- CaRuPtSi2 (I-4m2): MACE-MPA-0 (machine-learned potential) V/N 17.1 Å^3/atom
- Al4Nb7Mo (I4/mmm): BEEF-vdW V/N 17.1 Å^3/atom
- MgZr (P-3m1): r2SCAN V/N 23.3 Å^3/atom
- Cd₃SSe₂ (Cc): MACE-MPA-0 (machine-learned potential) V/N 28.9 Å^3/atom